Simulation summary

BiSbOS2 (space group P4/nmm), P substituting for S (1-fold site), 12.5% P; r²SCAN+D3(BJ); cell parameter a 3.868 angstrom; length of lattice vector c 13.87 angstrom; mean nearest-neighbor distance d_NN of the dopant site 2.422 angstrom; relative change in volume per atom 0.105 %
hexagonal lanthanum tribromide(0001), film thickness 6.7 Å; MACE-MPA-0+D3(BJ) (machine-learned potential); surface energy 0.49 J/m2
Ti2Si2MoC5 (space group R3m), neutral C vacancy (next to 1 Mo and 3 Si), 40-atom cell; mBEEF; DOS near E_F (about ±0.4 eV) 0.288 states/eV per atom
Sc3Rh7P4 (space group C2/m), neutral Rh vacancy (site 2 of 4), 28-atom cell, from the pure elements; DFT (r2SCAN); defect formation energy 1.77 eV
cobalt arsenide sulfide (CoAsS) (space group Pca21, orthorhombic), (010) face, film thickness 16.5 Å; hybrid DFT (HSE06); ionisation energy 5.55 eV
Cu8P (space group I4/mmm, tetragonal), neutral V_Cu (next to 11 Cu and 1 P), P-rich limit, 27-atom supercell; vdW-DF (remark: doubtful: it includes the strain energy of another functional's geometry); defect formation energy 0.64 eV
Ge2SeTe (space group R3m), neutral Te vacancy, 28-atom cell, from the pure elements; rev-vdW-DF2; defect formation energy 2.38 eV
SrHfSb2 (space group R-3m, rhombohedral); DFT-PBEsol; calculated energy band gap 0.00 eV
Ca2Pd4InSb3 (space group P-4m2, tetragonal), neutral V_Sb (4-fold site), vs. pure elements, 30 atoms/cell; rev-vdW-DF2 (remark: doubtful: it includes the strain energy of another functional's geometry); defect formation energy 1.63 eV
Pd3Sb2(010) (space group Ibam, orthorhombic), film thickness 21.7 Å; HSEsol; DOS near E_F (about ±0.2 eV) 0.305 states/eV per atom
minium (trilead tetraoxide), Y_Pb (6-fold site), 1/12 substitution; DFT (r2SCAN); cell parameter a 8.900 angstrom; length of lattice vector c 6.668 angstrom; ⟨d⟩ from the doped site to its 6 NNs 2.264 angstrom; relative change in volume per atom 0.481 %
Mn2Fe (space group C2/c); DFT-PBEsol; mean atomic volume 10.2 Å^3/atom
ordered Y2Si0.5Ge0.5Te (space group P2/m, monoclinic), Se_Te (site 1 of 2), 1/8 substitution; DFT (r2SCAN); substitution energy -0.68 eV
Zr5AlC2 (space group P-6m2, hexagonal), neutral V_C, supercell of 32 atoms; DFT-PBEsol; DOS near E_F (about ±0.4 eV) 0.702 states/eV per atom
ScPt12Sn3 (space group P4/mmm, tetragonal), neutral Sc_Sn (site 1 of 2), supercell of 32 atoms; hybrid DFT (HSE06); DOS near E_F (about ±0.4 eV) 0.406 states/eV per atom
La2OS2 (space group Ibam, orthorhombic), neutral V_O, supercell of 30 atoms; DFT-PBEsol (remark: doubtful: the cell isn't fully relaxed); total magnetic moment per cell 0.224 μB; largest atomic spin magnetic moment 0.010 μB
Ag3Cu2Al3 (space group P3m1, trigonal), neutral V_Cu (next to 3 Al and 9 Cu), vs. pure elements, 32 atoms/cell; MACE-MPA-0 (machine-learned potential); defect formation energy 0.88 eV
PtCo3Si2 (space group Pmc21, orthorhombic); MACE-MPA-0 (machine-learned potential); elastic-constant Debye temperature T_D 412.4 K
Hf3Fe8Ga (space group Cm, monoclinic), neutral V_Fe (site 2 of 4), supercell of 36 atoms; DFT (r2SCAN); average outward displacement of the defect's nearest neighbors -0.051 angstrom; displacement d_max of the most displaced host atom 0.071 angstrom
HfNb2Ga3 (space group P2/m, monoclinic); hybrid DFT (HSE06); DOS near E_F (about ±0.4 eV) 0.351 states/eV per atom
MoPd5 (space group Cmmm, orthorhombic); DFT (r2SCAN); mean atomic volume 14.9 Å^3/atom
Mg6InGa5 (space group C2/m), (010) surface, 12.9 Å film; PET-MAD-S 1.6 (machine-learned potential) (remark: doubtful); surface energy 0.71 J/m2
tantalum disulphide (TaS2) (space group R-3m, rhombohedral), Ru_Ta, 25% Ru doping; DFT (r2SCAN); DOS near E_F (about ±0.4 eV) 0.470 states/eV per atom; degree of spin polarisation around E_F -19.82 %; total magnetic moment per cell 1.841 μB; largest atomic spin magnetic moment 1.276 μB
Ca3Al2P4 (space group C2/c, monoclinic), Zn_Al, 1/8 substitution; SevenNet-l3i5 (machine-learned potential); substitution energy 0.66 eV